With TPSS, we obtain for Ga2YB3N6 (space group P3m1, #156) an electron effective mass of 1.79 electron masses.
With BLYP, we obtain for an atomically thin sheet of WAsBr (+2% in-plane biaxial strain) a calculated smallest direct gap of 0.605 eV.
With DFT (PBEsol), we obtain for Fe3In2 (space group R-3m) (-0.5% biaxial strain in the (0001) plane) a volume of 15.1 Å³ per atom.
Calculations on ZrVBi3Sb (space group Pnnm, #58) with DFT (PBE) yield a volume of 25.4 Å³ per atom.
Calculations on an atomically thin sheet of Bi3SbTe6 (+1.6% in-plane biaxial strain) with DFT-LDA yield a calculated band gap of 0.60 eV.
With GFN1-xTB (tight binding), we obtain for Ga7AlP8 (space group P3m1, #156) (under biaxial strain of -3% in the (0001) plane) a volume of 21.3 Å³ per atom.
In the lab, Co2SiO4 (olivine, Pnma) shows an ordered moment of 3.86 μB (single crystal, for Co, 2.5 K, Co1 site (0,0,0), total moment, single-crystal neutron diffraction). Calculations on Co2SiO4 (space group I-42m) with DFT (PBE) yield a largest spin moment on one atom of 2.647 μB.
Calculations on LaLuY2O6 (space group Pm) (-2% uniaxial strain along [010]) with DFT (PBEsol) (remark: doubtful) yield a hole mass (harmonic mean over directions) of 1.092 m_e.